1. the aqueous cleavage of the Ge-Si bond of GeH2(SiH3)-SiH3 (a cluster model of SiGe) by HF, 6 further explicit waters, etchant at 1 mol/L, direct path with no adduct: r2SCAN-D4/SMD//B3LYP-D4 (remark: this method missed its lab check) Gibbs energy of the reactant complex relative to the separated reactants (25 °C) 25.9 kJ/mol, Gibbs energy of the transition state relative to the separated reactants (Ge-F forms, Ge-Si breaks and H transfer, 25 °C) 165.3 kJ/mol, Gibbs energy of the product complex relative to the separated reactants (25 °C) 38.8 kJ/mol
2. Si–O bond cleavage in SiF3-OZr(OH)3 (zirconium silicate cluster model) by HF2⁻ in aqueous solution, associative pathway, 3 additional explicit waters, etchant concentration 1 mol/L: LC-ωPBE-D3(BJ)/SMD//B3LYP-D4 (remark: this method missed its lab check; includes the metal's uptake of water; the metal may hold too few waters; forms with a further bridge, which can be much lower, were left out) Gibbs energy of the reactant complex relative to the separated reactants (25 °C) -33.5 kJ/mol, Gibbs energy of the first transition state relative to the separated reactants (Si-F forms, 25 °C) -24.8 kJ/mol, Gibbs energy of the first intermediate relative to the separated reactants (adduct, 25 °C) -61.7 kJ/mol, Gibbs energy of the second transition state relative to the separated reactants (H transfer, 25 °C) -33.0 kJ/mol, Gibbs energy of the second intermediate relative to the separated reactants (adduct, 25 °C) -44.3 kJ/mol, Gibbs energy of the third transition state relative to the separated reactants (Si-F forms, 25 °C) -22.7 kJ/mol
3. Si–N scission reaction between F⁻ and a water-solvated silicon nitride cluster (Si(NH2)2(OH)-NHSiH3), associative pathway, 2 additional explicit waters, etchant concentration 1 mol/L: LC-ωPBE-D3(BJ)/SMD//B3LYP-D4 (remark: this method missed its lab check) Gibbs energy of the reactant complex relative to the separated reactants (25 °C) 15.9 kJ/mol, Gibbs energy of the first transition state relative to the separated reactants (Si-F forms, 25 °C) 56.6 kJ/mol, Gibbs energy of the first intermediate relative to the separated reactants (adduct, 25 °C) 29.8 kJ/mol, Gibbs energy of the second transition state relative to the separated reactants (H transfer, 25 °C) 64.9 kJ/mol, Gibbs energy of the second intermediate relative to the separated reactants (adduct, 25 °C) 67.6 kJ/mol, Gibbs energy of the product complex relative to the separated reactants (25 °C) 11.2 kJ/mol
4. neutral aqueous hydrolysis of Si(OH)2F–OSi(OH)3 (a cluster mimicking SiO2) at the Si–O bond, associative pathway in pure water, 4 extra explicit H2O: PBE0-D3(BJ)/SMD//B3LYP-D4 (remark: this method missed its lab check) Gibbs energy of the reactant complex relative to the separated reactants (25 °C) -4.2 kJ/mol, Gibbs energy of the first transition state relative to the separated reactants (Si-O forms, 25 °C) 35.7 kJ/mol, Gibbs energy of the first intermediate relative to the separated reactants (adduct, 25 °C) 31.3 kJ/mol, Gibbs energy of the second transition state relative to the separated reactants (H transfer, 25 °C) 39.0 kJ/mol, Gibbs energy of the second intermediate relative to the separated reactants (adduct, 25 °C) 38.0 kJ/mol, Gibbs energy of the third transition state relative to the separated reactants (H transfer, 25 °C) 47.7 kJ/mol
5. reaction in which OH⁻ cleaves the B–O bond of the borosilicate glass model fragment B(OH)2-OSi(OH)3 in an aqueous medium, associative pathway, 4 additional explicit waters, etchant concentration 1 mol/L: ωB97M-V/SMD//B3LYP-D4 (remark: this method missed its lab check) Gibbs energy of the reactant complex relative to the separated reactants (25 °C) -25.0 kJ/mol, Gibbs energy of the first transition state relative to the separated reactants (B-O forms and H transfer, 25 °C) 7.5 kJ/mol, Gibbs energy of the intermediate relative to the separated reactants (adduct, 25 °C) -34.6 kJ/mol, Gibbs energy of the second transition state relative to the separated reactants (B-O breaks, 25 °C) 6.2 kJ/mol, Gibbs energy of the product complex relative to the separated reactants (25 °C) -24.1 kJ/mol
6. breaking of the Si-O bond in a cluster model of SiO2, Si(OSiH3)(OH)2-OSiH3, on reaction with F⁻ in the aqueous phase, 1 M etchant, no further explicit water, associative path: DLPNO-CCSD(T)/CBS//B3LYP-D4 plus ωB97M-V/SMD solvation (remark: this method missed its lab check; with so few waters the separated reactants lie too high, so the etchant seems too reactive) Gibbs energy of the reactant complex relative to the separated reactants (25 °C) -39.2 kJ/mol, Gibbs energy of the first transition state relative to the separated reactants (Si-F forms, 25 °C) -23.1 kJ/mol, Gibbs energy of the intermediate relative to the separated reactants (adduct, 25 °C) -55.5 kJ/mol, Gibbs energy of the second transition state relative to the separated reactants (Si-O breaks, 25 °C) -11.8 kJ/mol, Gibbs energy of the product complex relative to the separated reactants (25 °C) -37.1 kJ/mol
7. breaking of the Al-As bond in a cluster model of AlAs, Al(OH)2(H2O)-AsH2, on reaction with OH⁻ in the aqueous phase, 1 M etchant, +3 explicit H2O, hydrolytic cleavage: PBE0-D3(BJ)/SMD//B3LYP-D4 (remark: this method missed its lab check; includes the metal's uptake of water; the metal may hold too few waters) Gibbs energy of the reactant complex relative to the separated reactants (25 °C) -64.1 kJ/mol, Gibbs energy of the first transition state relative to the separated reactants (Al-As breaks, 25 °C) -39.7 kJ/mol, Gibbs energy of the intermediate relative to the separated reactants (with the bond broken and no new group other than water on the metal, 25 °C) -57.2 kJ/mol, Gibbs energy of the product complex relative to the separated reactants (25 °C) -119.7 kJ/mol
8. the aqueous cleavage of the Si-Si bond of Si(OH)2-Si on an edge of a ten-atom cage cut from silicon and capped with H, as on a (100) face (a cluster model of silicon) by NH2O⁻, 3 further explicit waters, etchant at 1 mol/L, associative path: PBE0-D3(BJ)/SMD//B3LYP-D4 (remark: this method missed its lab check) Gibbs energy of the reactant complex relative to the separated reactants (25 °C) -35.5 kJ/mol, Gibbs energy of the first transition state relative to the separated reactants (Si-O forms, 25 °C) 15.5 kJ/mol, Gibbs energy of the first intermediate relative to the separated reactants (adduct, 25 °C) -3.4 kJ/mol, Gibbs energy of the second intermediate relative to the separated reactants (with the bond broken and a new group on the center, 25 °C) -32.4 kJ/mol, Gibbs energy of the third transition state relative to the separated reactants (H transfer, 25 °C) -9.1 kJ/mol, Gibbs energy of the product complex relative to the separated reactants (25 °C) -76.7 kJ/mol